| Formula | Space group | Case | Functional | Mean outward shift of the defect site's first shell of neighbours [Å] | Largest shift of a host atom [Å] |
|---|---|---|---|---|---|
| CuZn | R-3m | neutral Zn-on-Cu antisite, 32-atom cell | PBEsol | 0.020 | 0.039 |
| Sb2SeTe2 | R3m | neutral Te-on-Sb antisite (next to 6 Te), 35-atom cell | PBE+D3(BJ) | 0.033 | 0.063 |